Calculated properties

compound	space group	case	functional	remark	result
magnesium aluminium oxide spinel	Fd-3m, cubic	palladium-for-aluminum substitution (Pd_Al)	DD-RSH-CAM	less sure for a partly filled d or f shell; the host's gap may be too wide	transition level above valence band (+1/0) 4.00 eV; transition level below conduction band (+1/0) 5.23 eV; transition level above valence band (0/-1) 4.62 eV; transition level below conduction band (0/-1) 4.61 eV; transition level above valence band (-1/-2) 7.10 eV; transition level below conduction band (-1/-2) 2.13 eV
hafnium zirconate (HfZrO4)	Pc, monoclinic	lanthanum-carbon pair (La_Zr–C_O), polar orthorhombic phase, Hf and Zr in alternate (001) planes, charge 0, spin 1/2, on the O site with 1 Hf and 2 Zr at a mean 2.11 Å, about C1 symmetry, nucleus: O with 2 Hf at 2.05 to 2.15 Å and 1 Zr at 2.14 Å, 2.86 Å from the atom with the most spin	r²SCAN on HSE06 geometries	-	quadrupole coupling eQVzz/h of ¹⁷O 2.00 MHz; net spin on the atom (in its Voronoi cell) 0.022 electrons
N diffusion along the coincidence interface of Rh(111) with Ta-terminated WC-type TaN(0001)	-	matched at 16:13 surface cells, rotated by 13.9°, TaN strained by 1.5% and 1.5%	RPBE	the same calculation in r2SCAN missed its lab check; an idealized interface	activation energy including any defect formation (along [-101]) 1.86 eV; activation energy including any defect formation (along [1-21]) 1.86 eV; activation energy in the easiest direction minus the bulk's 0.72 eV; activation energy in the easiest direction minus the bulk's, plus the segregation energy -1.37 eV
O vacancy near the interface in HfO2/SiO2/Si(110)	-	in amorphous SiO2, 1.9 Å from interface 1 with the upper Si(110) face, site coordinated by 2 Si	DFT (r2SCAN)	one site in one model; a metastable level in HSE06; a nearby site is lower; a lower state of another sort isn't counted; the defect moves or rebonds away from this site; not converged with the cell's size; the same calculation in HSE06 missed its lab check	transition level above valence band of Si (+2/+1) 0.17 eV
diffusion of Pt along the Σ11 (113)[1-10] symmetric tilt GB in fcc Ir	-	-	DFT (r2SCAN)	this method missed its lab check	migration barrier of the pair of substitutional Pt and a vacancy on Ir sites (along [1-10]) 1.37 eV; migration barrier of the pair of substitutional Pt and a vacancy on Ir sites (along [33-2]) 2.44 eV
adsorbate-free Ge(100) with buckled Ge-Ge dimers in a p(2×2) arrangement	-	C atom (bonded to 3 C) of intact adsorbed Pt(MeCp)Me3, surface concentration Γ = 0.78 nm⁻²	PBEsol ΔSCF on r²SCAN+rVV10 geometries	its lab check passed, but had no case like this; partly dissociated, with a bond stretched by over 18%; at best metastable, as a reacted form is lower; less sure, as electrons probably drifted into a level that the hole pulls down	core-level C 1s binding energy (from the vacuum level of the adsorbate-free surface, calibrated to one measured line) 289.30 eV
the gas-phase dissociative ionization e⁻ + InCl2(hmds) → InCl(hmds)⁺ + Cl + 2 e⁻	-	hmds: bis(trimethylsilyl)amido	B2GP-PLYP-D3(BJ)//ωB97X-D3(BJ)	not checked against measurements	thermochemical threshold energy at 0 K 10.45 eV
reaction Ti(N(CH3)2)4(g) + 2 SiH4(g) → TiSi2(s) + 2 HN(CH3)2(g) + 2 CH3NCH2(g) + 4 H2(g)	-	-	ωB97M(2) with measured sublimation enthalpies and rev-vdW-DF2's formation energy of the solid	the same calculation in ωB97M-V missed its lab check	reaction enthalpy at 298 K 1.57 eV